| Formula | Symmetry | System | Theory | Result |
|---|---|---|---|---|
| Sr2Au3Al6 | P31m | La substituting for Sr, 1 in 6 | PBEsol | density of states within about 0.4 eV of the Fermi level 0.433 states/eV per atom |
| AgCl₆K₂V | P3̄m1 | neutral antisite Ag on the K sublattice, supercell size: 30 atoms | LDA | density of states within about 0.4 eV of the Fermi level 0.412 states/eV per atom; spin polarisation near the Fermi level 99.33 %; net spin moment of the cell 6 μB; largest spin moment on one atom 2.142 μB |